Simulation summary

## Co₂NbGe₂ (space group #139)
PET-OMat-S (machine-learned potential) results
bulk modulus: 172 GPa

## HfZrTiPtAu2Al3 (space group Pm)
PET-OMAD-S (machine-learned potential) results
bulk modulus: 141 GPa

## ordered SrAs₁.₅P₁.₅ (space group #8)
MACE-MPA-0 (machine-learned potential) results
bulk modulus: 48 GPa

## CsLiTeCl₆ (space group #149)
r2SCAN results
bulk modulus: 15 GPa

## Zn₂Sn₂PBiSb₂ (space group #5)
PET-OMAD-S (machine-learned potential) results
bulk modulus: 48 GPa

## Ru₂Ir₂Co (space group #160)
PBEsol results
bulk modulus: 329 GPa

## WNi₂ (space group #191)
MACE-MPA-0 (machine-learned potential) results
bulk modulus: 268 GPa

## Sc5O2 (space group C2/c)
SevenNet-l3i5 (machine-learned potential) results
bulk modulus: 143 GPa